compound	space group	case	functional	result	experiment
hexagonal InGaO3	P6_3/mmc	Re_Ga, 12.5% Re doping	DFT (r2SCAN)	lattice constant a 3.355 Å; lattice constant c 12.09 Å; mean distance from the doped site to its 5 nearest neighbours 2.052 Å; change in volume per atom 1.698 %	-
CrB-type nickel monoboride	-	-	DFT (r2SCAN)	lattice constant a 2.917 Å; lattice constant b 7.311 Å; lattice constant c 2.963 Å	a = 2.93 Å (oC8, on the paper's own axes)